DFT results

Task: estimate the r2SCAN result for Ca3Au7Si4 (C2/m).
Answer: position of the reflectivity dip 700 nm and reflectance at the dip minimum 50 %

Q: What does r2SCAN+rVV10 give for Ba2AuAt (R-3m)?
A: The position of the reflectivity dip is 450 nm and the reflectance at the dip minimum is 8 %.

Task: estimate the r2SCAN result for HfPdZn11 (C2/m).
Answer: position of the reflectivity dip 470 nm and reflectance at the dip minimum 53 %

Q: What does r2SCAN give for Ba3Zn2Sn7 (Cmmm)?
A: The position of the reflectivity dip is 440 nm and the reflectance at the dip minimum is 53 %.

Q: What does r2SCAN give for YPdAuSi2 (I-4m2)?
A: The position of the reflectivity dip is 480 nm and the reflectance at the dip minimum is 41 %.

Q: What does r2SCAN give for YFeBN (P4/nmm)?
A: The position of the reflectivity dip is 560 nm and the reflectance at the dip minimum is 37 %.

Q: What does r2SCAN give for Y2NiCuC (P4/mmm)?
A: The position of the reflectivity dip is 590 nm and the reflectance at the dip minimum is 45 %.

Q: What does r2SCAN give for Ca2Cu4SnSb3 (P-4m2)?
A: The position of the reflectivity dip is 650 nm and the reflectance at the dip minimum is 38 %.

Q: What does r2SCAN give for Ti6CoNi2 (Amm2)?
A: The position of the reflectivity dip is 670 nm and the reflectance at the dip minimum is 51 %.

Q: What does r2SCAN give for Ag5InSn (P4/mmm)?
A: The position of the reflectivity dip is 510 nm and the reflectance at the dip minimum is 62 %.

Q: What does r2SCAN give for Ba2Pd6CuP (R-3m)?
A: The position of the reflectivity dip is 610 nm and the reflectance at the dip minimum is 45 %.

Q: What does r2SCAN give for Mg3Pd2AuGa3 (P-62m)?
A: The position of the reflectivity dip is 430 nm and the reflectance at the dip minimum is 48 %.

Task: estimate the r2SCAN+rVV10 result for AgAuTe2 (Immm).
Answer: position of the reflectivity dip 410 nm and reflectance at the dip minimum 37 %

Task: estimate the r2SCAN+rVV10 result for La2NiP (Cmcm).
Answer: position of the reflectivity dip 400 nm and reflectance at the dip minimum 36 %

Q: What does r2SCAN give for LaMgSn (P6_3/mmc)?
A: The position of the reflectivity dip is 480 nm and the reflectance at the dip minimum is 45 %.

Q: What does r2SCAN give for Co3Be2Ge (P-3m1)?
A: The position of the reflectivity dip is 490 nm and the reflectance at the dip minimum is 46 %.

Task: estimate the r2SCAN result for Sc4SbS2 (Cmcm).
Answer: position of the reflectivity dip 420 nm and reflectance at the dip minimum 28 %

Task: estimate the r2SCAN result for Co8Au (I4/mmm).
Answer: position of the reflectivity dip 400 nm and reflectance at the dip minimum 57 %

Task: estimate the r2SCAN result for Sc6TeSe3S2 (C2/m).
Answer: position of the reflectivity dip 460 nm and reflectance at the dip minimum 12 %

Q: What does r2SCAN give for MnFeCoAl (F-43m)?
A: The position of the reflectivity dip is 440 nm and the reflectance at the dip minimum is 40 %.

Q: What does r2SCAN give for GdPaRu2 (P4/mmm)?
A: The position of the reflectivity dip is 620 nm and the reflectance at the dip minimum is 51 %.

Task: estimate the r2SCAN result for Y4MgSe5 (I4/m).
Answer: position of the reflectivity dip 420 nm and reflectance at the dip minimum 6 %

Task: estimate the r2SCAN result for Y2PdSi (Amm2).
Answer: position of the reflectivity dip 720 nm and reflectance at the dip minimum 46 %

Q: What does r2SCAN give for SrRhZn (P4/nmm)?
A: The position of the reflectivity dip is 650 nm and the reflectance at the dip minimum is 40 %.

Task: estimate the r2SCAN result for La4MgAl2 (R-3m).
Answer: position of the reflectivity dip 630 nm and reflectance at the dip minimum 54 %

Q: What does r2SCAN give for Sr2PdIn3 (P6_3/mmc)?
A: The position of the reflectivity dip is 560 nm and the reflectance at the dip minimum is 51 %.

Q: What does r2SCAN give for La2Pt4InSi3 (P-4m2)?
A: The position of the reflectivity dip is 540 nm and the reflectance at the dip minimum is 41 %.

Task: estimate the r2SCAN result for Zr2PdGa8 (P4/mmm).
Answer: position of the reflectivity dip 530 nm and reflectance at the dip minimum 56 %

Task: estimate the r2SCAN+rVV10 result for Ga2BiSb (I-42d).
Answer: position of the reflectivity dip 510 nm and reflectance at the dip minimum 39 %

Task: estimate the r2SCAN result for Sc6MgRu5 (Immm).
Answer: position of the reflectivity dip 430 nm and reflectance at the dip minimum 41 %

Q: What does r2SCAN give for ErCu4Au (F-43m)?
A: The position of the reflectivity dip is 630 nm and the reflectance at the dip minimum is 39 %.

Task: estimate the r2SCAN result for ordered HfSb0.5As0.5 (P6_3/mmc).
Answer: position of the reflectivity dip 560 nm and reflectance at the dip minimum 44 %